DFT results

Within MS0, triclinic La3Ga3Al (space group #2) is found to have a DOS near EF (about ±0.4 eV) of 0.664 states/eV per atom.
Within N12, neutral Ni on the Co site (NiCo) (next to 4 Co, 2 Ir and 6 Ni) in orthorhombic IrCo6Ni5 (space group #65) (36-atom simulation cell) is found to have a DOS near EF (about ±0.4 eV) of 1.310 states/eV per atom, a spin polarisation of the electronic states near the Fermi level of -53.26 %, a cell spin magnetic moment of 38.77 μB and a maximum local spin moment of 1.627 μB.
Neutral Co on the Pd site (CoPd) (next to 5 Co, 3 Ni and 5 Pd) in monoclinic Co3Pd2Ni5 (space group #8) (30-atom simulation cell) was studied in PBEsol, where its DOS near EF (about ±0.4 eV) equals 1.264 states/eV per atom, its spin polarisation of the electronic states near the Fermi level equals -68.16 %, its cell spin magnetic moment equals 28.96 μB and its maximum local spin moment equals 1.887 μB.
A substitutional Pt impurity (PtCu) (site 1 of 2) in monoclinic Cu (space group #12) (1 out of 27) was studied in WC, where its DOS near EF (about ±0.4 eV) equals 0.269 states/eV per atom.